Calculated properties

Compound & Space group & Case & Theory & Result \\
\hline
AgBiOSe & P4/nmm, #129 & (110) biaxial strain, ε = -1.5% & SevenNet-l3i5+D3(BJ) (machine-learned potential) & strain energy 3.502 meV atom⁻¹; average in-plane stress (tensile positive) -2.041 GPa \\
magnesium zinc sulfide MgZnS$_{2}$ & I-42d, #122 & uniaxial strain ε = +2% along [110] & PET-OMat-S (machine-learned potential) & strain energy 1.743 meV atom⁻¹; uniaxial stress σ (positive in tension) 1.291 GPa \\